Computed values

Ag2MgSiSe2S2 [C2, No. 5]; HSE06; calculated smallest direct gap 2.27 eV; calculated band-gap energy (incl. SOC) 2.18 eV